Calculated properties

| Formula | Space group | System | Theory | Remark | Result | experiment |
|---|---|---|---|---|---|---|
| Si2GeSn | P2/m | - | r²SCAN | - | average volume per atom 24.1 Å^3/atom | - |
| molybdenum rhenium selenide (MoReSe₄) | - | ultrathin sheet, -0.5% uniaxial strain along a shortest lattice vector | r²SCAN | - | workfunction 4.45 eV | - |
| Ga₅P₂As₂Sb | R3m | - | GFN1-xTB (tight binding) | without LO-TO splitting | top zone-centre optical mode 331 1/cm | - |
| θ-Al2O3 | C2/m | +2.4% uniaxial strain along [100] | HSE | - | calculated energy gap 6.52 eV | unstrained Al2O3 (θ, C2/m): band gap 7.4 eV |
| Pb₂CdSTe₂ | I4/mmm | - | SevenNet-0 (machine-learned potential) | - | second-order elastic constant C44 3.86 GPa; Poisson's ratio from the Hill-averaged bulk and shear moduli 0.299 | - |
| Hf₂Zr₂S₅Te₃ | Pm | -3.6% uniaxial strain along [001], other dimensions held | r2SCAN+D3(BJ) | - | average DOS within approximately ±0.4 eV of the Fermi level 0.153 states/eV per atom; strain energy 13.12 meV per atom; longitudinal stress in uniaxial tension (+) or compression (−) -4.499 GPa | - |
| InAl₄P₄N | Imm2 | - | SevenNet-l3i5 (machine-learned potential) | - | bulk modulus B 90 GPa | - |
| C₁₄H₁₄Cl₂N₂OZn | P-1 | at 3 GPa | r²SCAN | doubtful | directional harmonic mean hole mass ⟨1/m_h*⟩⁻¹ 1.884 m_e | - |